DFT results

With harmonic transition-state theory on optB88-vdW//rev-vdW-DF2, we obtain for AlH(CH₃)₂* dissociation to Al(CH₃)₂* + H* on the Al/Ni termination of NiAl(110), Cp-precovered at 3.7 nm⁻² (1.64 nm² surface supercell) (remark: the same calculation in rev-vdW-DF2 missed its lab check on clean surfaces' barriers; an adsorbed state may be short-lived; the layer rearranges into a higher form than its reference, and a lower one may exist) a log10 of the reverse rate constant in s⁻¹ at 300 °C, per site at unit coverages of 11.4.